Simulation summary

Task: estimate the r2SCAN+rVV10 result for single Co atom on free-standing ML 1H-MoSe$_{2}$ with a pair of nearest-neighbour vacant Se columns (remark: this method missed its lab check).
Answer: binding energy at the most stable site, relative to the free atom (positive = bound) 4.55 eV, energy at the top of the pass-through barrier, relative to the atom far from the sheet -2.83 eV, relative energy of the deepest site (zero: Co atom in its bulk) 0.35 eV, ΔE$_{TS}$ for passing through the sheet (ref. bulk Co) 2.07 eV, most favorable site energy, adatom on the perfect sheet as reference -2.54 eV and energy relative to an adatom on the pristine sheet at the transition state for passing through -0.82 eV

Q: What does PBE0-D3(BJ)//ωB97X-D3(BJ) give for gaseous Y(EtCp)3 (name: tris(ethylcyclopentadienyl)yttrium) (remark: not checked against measurements; more diffuse functions might bind the anion more)?
A: The EA_ad is 0.31 eV and the anion vertical detachment energy is 0.26 eV.

Q: What does HSE06 on r2SCAN+rVV10 geometries give for a (10$\bar{1}$0) slab in vacuum with 2 cation layers cleaved from bulk wurtzite GaN (space group P6_3mc) (without adsorbed species) (remark: not checked against measurements; the film left that phase as it relaxed, and what it became depends on the search)?
A: The surface excess energy per unit area relative to the parent crystal, averaged over both sides is 1.521 J/m^2, the energy relative to bulk wurtzite (P63mc) is 784.4 meV per cation and the magnitude of the vacuum-level offset between the two faces is 0.00 eV.

Task: estimate the HSE06 ΔSCF on r2SCAN+rVV10 geometries result for an N atom (in C6H19HfN4; bonded to H, N and Hf; accepting an H bond from O) of the adsorbed product of the step O-Hf(NEtMe)3* + N2H4 → O-Hf(NEtMe)2(NHNH2)* + HNEtMe (earlier: Hf(NEtMe)4 binds at O-H and loses NEtMe as HNEtMe) on α-cristobalite SiO$_{2}$(101) surface with 4.9 single silanol groups per nm² (adsorbate coverage of 0.61 per nm²) (remark: not checked against measurements; the product may have lower forms).
Answer: N 1s XPS chemical shift referenced to the N atom bonded to N and 2 H in the free N$_{2}$H$_{4}$ molecule -1.39 eV

Q: What does scalar-relativistic r2SCAN give for a neutral Te atom interacting with a neutral Lu atom in vacuum (lowest electronic state found, interaction energy divided by the bare nuclear Coulomb repulsion) (remark: not checked against measurements)?
A: The screening function Φ(R = 0.4 Å) is 0.0611, the screening function Φ(R = 0.45 Å) is 0.0472, the screening function Φ(R = 0.5 Å) is 0.0372, the screening function Φ(R = 0.6 Å) is 0.0241, the screening function Φ(R = 0.7 Å) is 0.0161 and the screening function Φ(R = 0.8 Å) is 0.0108.

Q: What does hybrid DFT (HSE06) give for the Si_3≡Si• defect near the interface of SiO$_{2}$ on Si-strained Si$_{0.75}$Ge$_{0.25}$(001) (0.8 Å into the Si0.75Ge0.25 from interface 2, total charge 0, reaction: Si-H + H′2 → Si-H′ + HH′) (remark: one path at one site in one model; this method missed its lab check)?
A: The energy of the initial state with respect to a lone neutral passivated site and a free H$_{2}$ molecule is 0.32 eV, the energy of the transition state with respect to a lone neutral passivated site and a free H$_{2}$ molecule is 2.78 eV and the E$_{FS}$ relative to isolated neutral passivated site + H$_{2}$(g) is 0.32 eV.

Q: What does harmonic transition-state theory on r2SCAN+rVV10//rev-vdW-DF2 give for the surface reaction CH$_{3}$NCH$_{2}$CHN(CH$_{2}$)CH$_{3}$_ads → CH$_{3}$NCH$_{2}$CH_ads + CH$_{3}$NCH$_{2}$_ads at the Ni/Si-terminated (111) surface of NiSi (remark: the same calculation in rev-vdW-DF2 missed its lab check on barriers)?
A: The log10(k$_{f}$/s⁻¹) at 200 °C is 3.4, the log10(k$_{f}$/s⁻¹) at 300 °C is 5.3, the log10(k$_{f}$/s⁻¹) at 400 °C is 6.6 and the base-10 logarithm of the per-site reverse rate constant in s⁻¹ at 300 °C and unit coverages is -9.6.

Q: What does DFT-PBEsol give for an isolated Ir atom on a single WS$_{2}$ layer (unreacted with the surface) (remark: the same calculation in r2SCAN+rVV10 missed its lab check)?
A: The binding energy relative to the free atom (positive = bound) is 3.74 eV.